Calculated properties

crystal, symmetry, theory, formation energy [eV/atom]
Ti3Rh2Pt, P4/mmm, PET-MAD-S 1.6 (machine-learned potential), -0.84